Calculated properties

Q: What does BLYP give for Mn3Pt (Pm-3n) (ferromagnetic alignment)?
A: The total magnetic moment per atom is 0.47 μB/atom.

Task: estimate the HSE result for NaBaVF6 (P312).
Answer: total magnetic moment per atom 0.22 μB/atom

Q: What does mBEEF give for Fe2IrRh3Pt3 (Cm) (+1.5% biaxial strain in the (010) plane) (remark: not the ground state)?
A: The total magnetic moment per atom is 0.89 μB/atom.

Q: What does BEEF-vdW give for HfFe4Pt (F-43m) (spins up-up-down-down)?
A: The total magnetic moment per atom is 0.00 μB/atom.

Q: What does HISS give for BaGd2Te3 (C2/m)?
A: The total magnetic moment per atom is 0.00 μB/atom.

Task: estimate the r²SCAN result for Mg2NiGaO6 (R3) ((0001) in-plane biaxial strain of -0.5%).
Answer: total magnetic moment per atom 0.10 μB/atom

Q: What does HSE give for MnFe3C4 (Pmm2) (lattice parameters set to MnFe3B4 values) (remark: doubtful: a control may not isolate what it is meant to, or may not be quite as described)?
A: The total magnetic moment per atom is 0.93 μB/atom.

Task: estimate the r²SCAN result for GdCuSi (P6_3/mmc) ((10-10) in-plane biaxial strain of -4.5%).
Answer: total magnetic moment per atom 2.36 μB/atom
Experiment gives unstrained GdCuSi (AlB2 type, P6/mmm) a saturation moment per atom of 2.3 μB.

Q: What does GGA-PBEsol give for MnPd2Ga (I4/mmm)?
A: The total magnetic moment per atom is 1.02 μB/atom.

Q: What does MS-B86bl give for PbMoF6 (R-3)?
A: The total magnetic moment per atom is 0.25 μB/atom.

Task: estimate the r²SCAN result for CoFe5 (Amm2).
Answer: total magnetic moment per atom 2.40 μB/atom

Task: estimate the GGA-PBEsol result for Mn2Ga2Si (P-3m1) (-3% (0001) biaxial strain, out-of-plane dimension fixed).
Answer: total magnetic moment per atom 0.63 μB/atom